{"compound": "Zr3SiC (010)", "space_group": "Cmcm", "method": "r2SCAN", "work function [eV]": 4.5}
{"compound": "HfW2 (101)", "space_group": "I4/mmm", "method": "r2SCAN", "work function [eV]": 4.1}
{"compound": "Ta3W4 (001)", "space_group": "I4/mmm", "method": "r2SCAN", "work function [eV]": 4.2}
{"compound": "TbNi2Sb2 (110)", "space_group": "P4/nmm", "system": "without spin polarization", "method": "r2SCAN", "work function [eV]": 4.1}
{"compound": "Ta5Si3N (21-32)", "space_group": "P63/mcm", "method": "PBEsol", "work function [eV]": 4.3}
{"compound": "Sc4Sb3Se", "space_group": "R-3m", "system": "(01-18) surface", "method": "r2SCAN", "work function [eV]": 3.8}
{"compound": "BaAg", "space_group": "Pnma", "system": "(001) surface", "method": "r2SCAN", "work function [eV]": 2.3}
{"compound": "BaGaGe (11-28)", "space_group": "P63/mmc", "method": "r2SCAN", "work function [eV]": 3.1}
{"compound": "UPd2Al3", "space_group": "P6/mmm", "system": "(20-21) surface", "method": "r2SCAN", "work function [eV]": 3.9}
{"compound": "cubic antiperovskite La3AlN (210)", "method": "r2SCAN", "work function [eV]": 2.6}
{"compound": "RhIr4 (231)", "space_group": "I4/m", "method": "r2SCAN", "work function [eV]": 5.2}
{"compound": "Pd4Ag", "space_group": "R-3m", "system": "(01-12) surface", "method": "r2SCAN", "work function [eV]": 4.9}
{"compound": "Y2ZrN (001)", "space_group": "Immm", "method": "r²SCAN+rVV10", "work function [eV]": 3.1}
{"compound": "KAg2Te2 (105)", "space_group": "I4/mmm", "method": "r²SCAN+rVV10", "work function [eV]": 4.5}
{"compound": "Er2InTe (10-14)", "space_group": "R-3m", "method": "r2SCAN", "work function [eV]": 3.8}
{"compound": "Cu5Ge", "space_group": "R32", "system": "(01-12) surface", "method": "PBEsol", "work function [eV]": 4.5}